{"compound": "dried amorphous SiO2 surface with strained, exposed Si and a free OH density of 1.4 nm⁻²", "system": "C atom (bonded to 3 H and C; 1.8 Å below the adsorbate-free surface's top heavy atom) of intact adsorbed Hf(MeCp)2Me(OMe), 0.69 nm⁻² coverage", "method": "r2SCAN ΔSCF on r2SCAN+rVV10 geometries", "remark": "its lab check passed, but had no case like this; one small patch, and a learned potential made the glass; the surface is metastable, as it has a lower form", "C 1s BE (vs. E_vac of the adsorbate-free surface, one-point calibration to experiment) [eV]": 289.82}